Computed values

HSEsol run on tetragonal PdAsO4(110) [I41md, #109], 6.9 Å thick film finished: work function Φ = 7.87 eV
DFT (PBEsol) run on orthorhombic Ti3Ta(100) [Imm2, #44], 5.6 Å thick film finished: work function Φ = 3.49 eV
hybrid DFT (HSE06) run on tetragonal Y5Cu4Al(110) [P4/mmm, #123], 7.3 Å thick film finished: work function Φ = 3.28 eV
DFT (r2SCAN) run on rhombohedral CrIr2Pd(11-20) [R-3m, #166], 8.0 Å thick film finished: work function Φ = 4.68 eV
AM05 run on TaPd [P4/mmm], (110) surface, 7.9 Å film finished: work function Φ = 3.97 eV
HISS run on PdAu2Zn6 [C2/m], (001) surface, 7.8 Å film (remark: doubtful) finished: work function Φ = 4.58 eV
DFT (r2SCAN) run on LaCoBC [P4/nmm], (100) surface, 9.3 Å film (remark: doubtful) finished: work function Φ = 2.97 eV
DFT-LDA run on Y2C, (10-11) film, about 9 Å thick finished: work function Φ = 2.90 eV
DFT (PBEsol) run on Ir5RhAl6 [Cmmm], (010) surface, 12.7 Å film finished: work function Φ = 5.11 eV
DFT (PBEsol) run on Cu3ZnAl2 [Imma], (001) surface, 18.8 Å film (remark: doubtful) finished: work function Φ = 4.74 eV
DFT (PBEsol) run on ZrMoN [P4/nmm], (101) surface, 11.8 Å film finished: work function Φ = 4.05 eV
DFT (PBEsol) run on Ti2PdCu2 [P4/nmm], (110) surface, 6.7 Å film finished: work function Φ = 4.47 eV
HSE03 run on tetragonal SrScP(100) [P4/nmm, #129], 10.4 Å thick film finished: work function Φ = 3.13 eV
DFT (r2SCAN) run on Li2PtAl [F-43m], (110) surface, 8.5 Å film finished: work function Φ = 3.92 eV
DFT (r2SCAN) run on hexagonal Mg3Y3AgZn2(10-10) [P-62m, #189], 19.4 Å thick film finished: work function Φ = 3.11 eV
PBEsol+U run on NdTe, (001) film, about 10 Å thick (remark: doubtful: the run may have ended in a false, metastable or unconverged electronic or spin state) finished: work function Φ = 3.29 eV